We ran RPA@r2SCAN on Hf₅ZrS₃ in R3 and found that its formation energy per atom is -1.15 eV atom⁻¹.

We ran hybrid DFT (HSE06) on Zn₂Ge₃O₈ in C2/m and found that its formation energy per atom is -1.64 eV atom⁻¹.